Computed values

Task: estimate the PET-OMAD-S+D3(BJ) (machine-learned potential) result for Al5PSb4 (R3m) (remark: without LO-TO splitting).
Answer: ω_max(Γ) 424 cm⁻¹

Q: What does vdW-DF3-opt2 give for HfAl2 (P6/mmm) (remark: without LO-TO splitting)?
A: The ω_max(Γ) is 404 cm⁻¹.

Q: What does HSE06 give for CsKIn2Pb2 (P4mm)?
A: The calculated band gap Eg is 0.00 eV.

Task: estimate the HSE06 result for Sr2NiCuSb2 (P-6m2) ((0001) in-plane biaxial strain of -2.4%).
Answer: lowest optical phonon frequency at Γ (imaginary shown as negative) 62.45 cm⁻¹

Q: What does PBEsol give for Ir4As4Se3S (R3)?
A: The Debye temperature from elastic constants is 406.0 K.

Task: estimate the LDA result for ZnRh2 (Fd-3m) (on the lattice of MgRh2) (remark: doubtful).
Answer: net magnetic moment μ 0.00 μ_B/atom

Task: estimate the PBEsol result for TaNbMo2P4 (Pmm2).
Answer: Debye temperature from elastic constants 548.6 K

Q: What does PET-OMat-S (machine-learned potential) give for La2Cr2O3S2 (I4/mmm) (remark: not the ground state)?
A: The cell volume per atom is 17.1 Å³/atom.

Q: What does PBEsol give for Sn2SiGe2 (R3m) (pressure: 6 GPa)?
A: The cell volume per atom is 24.4 Å³/atom.

Q: What does r²SCAN give for orthorhombic MgSnN2?
A: The cell volume per atom is 13.9 Å³/atom.

Q: What does LDA give for NbCo2Cu (P4/mmm)?
A: The cell volume per atom is 11.6 Å³/atom.

Q: What does SevenNet-0 (machine-learned potential) give for Mg3HgO4 (Cmmm)?
A: The heat of formation is -2.00 eV/atom.